First-principles data

[PBEsol] monoclinic NaHfGa8 [C2/m]: E_f = -0.10 eV atom⁻¹
[PBE] Al4PAs2Sb [P3m1], (11-20) surface, 4.1 Å film: surface energy = 0.49 J m-2
[HSE06] trigonal Cd2AsCl(11-20) surface [P3m1], thickness t = 8.9 Å: CBM depth below vacuum = 4.09 eV
[HSE06] zinc-blende AlP [F-43m], (110) surface, 5.8 Å film: calculated Eg^dir = 1.235 eV [experiment: bulk AlP (F-43m): smallest direct gap = 3.6 eV (298 K, at zone centre)]
[r2SCAN] Hf2VTiSi4 [Pm], Mo substituting for V, 1 in 4 (remark: doubtful: it includes the strain energy of another functional's geometry): ΔE_sub = 0.25 eV
[SevenNet-l3i5 (machine-learned potential)] WMoN [I41md], (110) surface, 6.0 Å film: surface energy = 2.46 J m-2
[MACE-MPA-0 (machine-learned potential)] tetragonal BaPbRuSnO6 [I-4] (remark: doubtful: the cell and its end members may not have kept one structure): excess enthalpy over a mechanical mixture of I4/m Pb2RuSnO6 and I4/m Ba2RuSnO6 = 6.441 meV/atom
[vdW-DF-C09] PtNiO4 [C2/m]: calculated Eg^dir = 0.505 eV
[PBE] hexagonal W2MoN3 [P-6m2], Ti_W center, 1 in every 8 substituted: electronic DOS in a window of about ±0.4 eV centered on the Fermi energy = 0.420 states/eV per atom
[r2SCAN] orthorhombic ordered Zr0.5Ti0.5Sn [Pmn2_1] (remark: doubtful: it includes the strain energy of another functional's geometry): E_f = -0.34 eV atom⁻¹
[LDA] tetragonal SnSSe(110) surface [I4_1md], thickness t = 7.9 Å: surface energy = 0.42 J m-2
[PBEsol] Te2MoO9 [P-3m1]: E_f = -1.19 eV atom⁻¹
[PBE] tetragonal ordered Hf0.5Zr0.5N [P4/mmm], vanadium atom occupying a hafnium lattice site, 1 in every 8 substituted (remark: doubtful): total spin moment per cell = 1.456 μ_B, maximum local spin moment = 1.430 μ_B
[PBE] orthorhombic CrMoCN [Pmm2], neutral Mo_Cr center, periodic cell with 32 atoms: electronic DOS in a window of about ±0.4 eV centered on the Fermi energy = 0.437 states/eV per atom, near-EF spin polarization = 3.35 %, maximum local spin moment = 0.140 μ_B
[PBE] TaWMo, (010)-oriented film, thickness t ≈ 14 Å (ordered-cell indices), Ru substitution at the outermost Mo sites: work function φ = 4.45 eV
[PBE] tetragonal Ga2InPAs2(100) surface [I-4m2], thickness t = 6.1 Å: ionisation energy = 4.88 eV